Calculated properties

ZrO<sub>2</sub> in the polar orthorhombic Pca2_1 phase, (001) film, ε<sub>biax</sub> = -2%, homogeneous ferroelectric switching, oxygen-crossing path, Pbcm intermediate structure by GGA-PBEsol (remark: the same calculation in r2SCAN+rVV10 missed its lab check; real films switch at far lower fields) → intrinsic coercive field from the path's steepest slope (forward) 14.6 MV/cm, intrinsic coercive field from the path's steepest slope (backward) 14.5 MV/cm